{"compound": "beta-indium monoselenide", "experiment": "InSe (phase not stated): electron mass 0.143 m_e", "method": "DFT-LDA", "electron band mass [m_e]": 0.06}
{"compound": "triclinic CuC4NH3I", "space_group": "P-1", "method": "mBEEF", "electron band mass [m_e]": 2.93}
{"compound": "HgZn4STe4", "space_group": "R3m", "method": "HISS+SOC", "electron band mass [m_e]": 0.12}
{"compound": "orthorhombic CaMgTi2O6", "space_group": "Pmn21", "method": "r²SCAN", "remark": "doubtful", "electron band mass [m_e]": 1.10}
{"compound": "rhombohedral MgAl2Se4", "space_group": "R-3m", "method": "rVV10", "electron band mass [m_e]": 0.16}
{"compound": "rhombohedral CaTlSCl", "space_group": "R3m", "system": "two-dimensional (2D) nanosheet, 1L", "method": "rev-vdW-DF2", "electron band mass [m_e]": 0.98}
{"compound": "orthorhombic Ag2HgSiS4", "space_group": "Pmn21", "method": "r²SCAN", "electron band mass [m_e]": 0.20}
{"compound": "MgLi2SiS4", "space_group": "I-42m", "method": "HSE", "electron band mass [m_e]": 0.51}
{"compound": "monoclinic MgZnBiSbN4", "space_group": "Pc", "method": "mBJ", "electron band mass [m_e]": 0.60}
{"compound": "orthorhombic Ca2MgTe3", "space_group": "Immm", "method": "r2SCAN+D3(BJ)", "remark": "doubtful", "electron band mass [m_e]": 0.37}
{"compound": "orthorhombic Ca3SiS", "space_group": "Imma", "method": "HSE", "remark": "doubtful", "electron band mass [m_e]": 0.61}
{"compound": "triclinic In2SiS2Se", "space_group": "P-1", "method": "rVV10", "electron band mass [m_e]": 0.40}
{"compound": "monoclinic Mg4SnTe2Se3", "space_group": "Cm", "method": "r²SCAN", "electron band mass [m_e]": 0.91}
{"compound": "monoclinic ordered Cd0.75Mg0.25S", "space_group": "Cm", "method": "BLYP", "electron band mass [m_e]": 0.17}
{"compound": "orthorhombic Cd4ZnS4Te", "space_group": "Imm2", "method": "r²SCAN", "electron band mass [m_e]": 0.14}
{"compound": "triclinic In4Ga2ScAlO12", "space_group": "P1", "method": "r²SCAN", "electron band mass [m_e]": 0.27}